{"compound": "LaIn2Sn", "space_group": "No. 123", "system": "+0.5% biaxial strain parallel to (110)", "method": "DFT (PBE)", "remark": "doubtful: the k-mesh, or the interpolation on it, may be too coarse", "electronic DOS in a window of about ±0.2 eV centered on the Fermi energy [states/eV per atom]": 0.645, "Fermi velocity averaged over the Fermi surface [10⁵ m/s]": 4.811}
{"compound": "B2NP", "space_group": "No. 164", "system": "at 1 GPa", "method": "GFN1-xTB (tight binding)", "electronic DOS in a window of about ±0.2 eV centered on the Fermi energy [states/eV per atom]": 0.136}
{"compound": "Co3Au5", "space_group": "No. 99", "method": "DFT-LDA", "electronic DOS in a window of about ±0.2 eV centered on the Fermi energy [states/eV per atom]": 1.035, "DOS spin polarization near EF [%]": -66.31, "highest spin moment of any atom [Bohr magnetons]": 1.742}
{"compound": "Pt3PdGe2Si2", "space_group": "No. 6", "method": "MS2", "electronic DOS in a window of about ±0.2 eV centered on the Fermi energy [states/eV per atom]": 0.246}
{"compound": "Mn2FeCo", "space_group": "No. 25", "system": "+2% [001] uniaxial strain", "method": "DFT-LDA", "remark": "doubtful", "electronic DOS in a window of about ±0.2 eV centered on the Fermi energy [states/eV per atom]": 1.173, "Fermi velocity averaged over the Fermi surface [10⁵ m/s]": 2.705}
{"compound": "Co2NiSi6", "space_group": "No. 164", "system": "at 8 GPa", "method": "optB88-vdW", "electronic DOS in a window of about ±0.2 eV centered on the Fermi energy [states/eV per atom]": 0.217}
{"compound": "Pd", "space_group": "Fm-3m", "system": "+1% uniaxial strain along [111], other dimensions held", "method": "DFT (PBE)", "electronic DOS in a window of about ±0.2 eV centered on the Fermi energy [states/eV per atom]": 2.268, "Fermi velocity averaged over the Fermi surface [10⁵ m/s]": 2.714, "strain energy [meV per atom]": 1.157, "applied uniaxial stress (σ > 0 for tension) [GPa]": 2.376}
{"compound": "Zn5S3Te2", "space_group": "I4/mmm", "system": "on the lattice of Sn5S3Te2", "method": "RPBE", "remark": "doubtful: a control may not isolate what it is meant to, or may not be quite as described", "electronic DOS in a window of about ±0.2 eV centered on the Fermi energy [states/eV per atom]": 0.195}
{"compound": "beta-tin", "space_group": "No. 141", "method": "optB88-vdW", "electronic DOS in a window of about ±0.2 eV centered on the Fermi energy [states/eV per atom]": 0.507, "Fermi velocity averaged over the Fermi surface [10⁵ m/s]": 12.24, "Drude plasma energy ħω_p averaged over directions [eV]": 8.817, "intraband plasma energy for polarisation parallel to the basal plane [eV]": 9.156, "c-axis Drude plasma frequency [eV]": 8.096, "ρ × λ (directional average) [10⁻¹⁶ Ω m²]": 8.427}
{"compound": "NiCu", "space_group": "I41/amd", "method": "LAK", "remark": "doubtful", "electronic DOS in a window of about ±0.2 eV centered on the Fermi energy [states/eV per atom]": 1.063}
{"compound": "AgInSn2", "space_group": "No. 187", "system": "-2% [11-20] uniaxial strain", "method": "DFT (PBEsol)", "remark": "doubtful", "electronic DOS in a window of about ±0.2 eV centered on the Fermi energy [states/eV per atom]": 0.440, "strain energy [meV per atom]": 0.585}
{"compound": "PtPd", "space_group": "No. 166", "system": "using the FePd cell parameters", "method": "DFT-LDA", "electronic DOS in a window of about ±0.2 eV centered on the Fermi energy [states/eV per atom]": 1.649, "Fermi velocity averaged over the Fermi surface [10⁵ m/s]": 3.872}
{"compound": "ZrTi3N4", "space_group": "No. 221", "system": "-2% [001] uniaxial strain", "method": "r2SCAN meta-GGA", "electronic DOS in a window of about ±0.2 eV centered on the Fermi energy [states/eV per atom]": 0.399}
{"compound": "HfZr4N5", "space_group": "No. 71", "method": "r2SCAN meta-GGA", "electronic DOS in a window of about ±0.2 eV centered on the Fermi energy [states/eV per atom]": 0.307}
{"compound": "WTi3CN3", "space_group": "No. 156", "method": "PW91", "electronic DOS in a window of about ±0.2 eV centered on the Fermi energy [states/eV per atom]": 0.654}
{"compound": "TlInSSe", "space_group": "No. 123", "system": "at 2 GPa", "method": "DFT (PBEsol)", "electronic DOS in a window of about ±0.2 eV centered on the Fermi energy [states/eV per atom]": 0.456, "Fermi velocity averaged over the Fermi surface [10⁵ m/s]": 7.823}
{"compound": "Au2In3Sn", "space_group": "No. 160", "method": "WC", "electronic DOS in a window of about ±0.2 eV centered on the Fermi energy [states/eV per atom]": 0.358}
{"compound": "MnP-type FeAs", "space_group": "Pnma", "system": "-1.5% biaxial strain in the (100) plane", "method": "DFT (PBEsol)", "remark": "doubtful", "electronic DOS in a window of about ±0.2 eV centered on the Fermi energy [states/eV per atom]": 0.302}
{"compound": "OsPt2", "space_group": "No. 71", "method": "DFT (PBEsol)", "electronic DOS in a window of about ±0.2 eV centered on the Fermi energy [states/eV per atom]": 1.363, "Fermi velocity averaged over the Fermi surface [10⁵ m/s]": 3.434}
{"compound": "IrCuAl", "space_group": "No. 69", "system": "using the CoCuAl cell parameters", "method": "DFT (PBEsol)", "electronic DOS in a window of about ±0.2 eV centered on the Fermi energy [states/eV per atom]": 0.534}
{"compound": "Sb", "space_group": "Pm-3m", "system": "at 6 GPa", "method": "r2SCAN meta-GGA", "electronic DOS in a window of about ±0.2 eV centered on the Fermi energy [states/eV per atom]": 0.428, "Fermi velocity averaged over the Fermi surface [10⁵ m/s]": 16.68}
{"compound": "Re3Ir", "space_group": "No. 139", "system": "+2% biaxial strain parallel to (001)", "method": "DFT (PBE)", "electronic DOS in a window of about ±0.2 eV centered on the Fermi energy [states/eV per atom]": 0.819, "Fermi velocity averaged over the Fermi surface [10⁵ m/s]": 5.311, "strain energy [meV per atom]": 20.81, "mean in-plane stress σ∥ (positive = tensile) [GPa]": 10.69}
{"compound": "MgZn", "space_group": "No. 187", "method": "DFT (PBEsol)", "electronic DOS in a window of about ±0.2 eV centered on the Fermi energy [states/eV per atom]": 0.296, "Fermi velocity averaged over the Fermi surface [10⁵ m/s]": 10.84}
{"compound": "HfWCN", "space_group": "R3m", "method": "LDA (VWN)", "electronic DOS in a window of about ±0.2 eV centered on the Fermi energy [states/eV per atom]": 0.318, "Fermi velocity averaged over the Fermi surface [10⁵ m/s]": 6.284}